Computed values

* Al6 Re1 [Cmcm, #63], Al-rich by 0.2 at.%: RPBE + transition-state theory with r²SCAN vibrations (remark: the same calculation in r2SCAN missed its lab check on diffusion in compounds; a lower path may exist; may not be converged with the cell's size) Arrhenius activation energy of the a-axis mass-transport diffusion coefficient of complete formula units (not a tracer coefficient) at 300 °C 4.01 eV, log10 of the mass-transport (not tracer) diffusion coefficient of whole formula units in cm²/s at 100 °C along the a axis -55.6, log10 of the mass-transport (not tracer) diffusion coefficient of whole formula units in cm²/s at 300 °C along the a axis -36.7, log10 of the mass-transport (not tracer) diffusion coefficient of whole formula units in cm²/s at 400 °C along the a axis -31.4
* WSi2 [I4/mmm], 0.2 at.% excess W: PBEsol + transition-state theory with r²SCAN vibrations (remark: the same calculation in r2SCAN missed its lab check on diffusion in compounds; may not be converged with the cell's size; a lower path may exist) Arrhenius activation energy of the basal-plane mass-transport diffusion coefficient of complete formula units (not a tracer coefficient) at 300 °C 1.30 eV, log10[D_f.u. (cm² s⁻¹)] for net mass transport, not tracer diffusion, at 100 °C, ⊥ c -21.7, log10[D_f.u. (cm² s⁻¹)] for net mass transport, not tracer diffusion, at 300 °C, ⊥ c -15.4, log10[D_f.u. (cm² s⁻¹)] for net mass transport, not tracer diffusion, at 400 °C, ⊥ c -13.7